[r2SCAN + SOC] LaFe₂In (Pmma, #51): magnetization due to electron spin = 0.62 T